Calculated properties

At the GAM level, Sc₅PAs₄ (Immm) (remark: doubtful: it includes the strain energy of another functional's geometry) shows a ΔE_f of -0.79 eV/atom.
According to PET-OMat-S (machine-learned potential), VCr2 (Cmcm) has a ΔE_f of -0.07 eV/atom.
According to MS-B86bl, KCs₃H₄S₂Se₂ (P1) has a ΔE_f of -0.75 eV/atom.
According to HSE, La₃Ag₂Zn intermetallic (P4/mmm) (remark: doubtful: it includes the strain energy of another functional's geometry) has a ΔE_f of -0.31 eV/atom.
At the GGA-PBEsol level, Mo₃MnGa₂C₂ (molybdenum manganese gallium carbide) (P3m1) shows a ΔE_f of -0.20 eV/atom.
According to GGA-PBEsol, IrBiO4 (P21/c) has a ΔE_f of -1.00 eV/atom.
According to WC, Be3ZnTe4 (P-43m) has a ΔE_f of -0.36 eV/atom.
According to GGA-PBEsol, CdZn₂CuMg₃Si₂ (Amm2) has a ΔE_f of -0.06 eV/atom.